Computed values

## Sn2SiGeO8 (P1)
revPBE results
ΔH_mix relative to SnSiO4 (C2) and SnGeO4 (C2): 6.523 meV/atom